Calculated properties

Within PBEsol ΔSCF on r2SCAN+rVV10 geometries, a Cl atom (bonded to B, and to Hf of the surface) of intact adsorbed BCl3 on amorphous HfO2 with 6.7 OH per nm² (coverage 0.84 per nm²) (remark: not checked against measurements; one small patch, and a learned potential made the glass; a bond of the surface opens) is found to have a core-level Cl 2p3/2 binding-energy shift (relative to Cl bonded to B in gaseous BCl3) of -3.32 eV. Within harmonic transition-state theory on rev-vdW-DF2, CF3CHO* → CF3CO* + H* on Ru(0001) (remark: this method missed its lab check on barriers) is found to have a log10 of the forward rate constant in s⁻¹ (200 °C) of 12.1, a log10 of the forward rate constant in s⁻¹ (300 °C) of 12.4, a log10 of the forward rate constant in s⁻¹ (400 °C) of 12.6, a log10 of the backward rate constant in s⁻¹ (300 °C, per site at unit coverages) of 7.7 and a log10 of the reaction probability per collision from the gas (300 °C) of 0.0.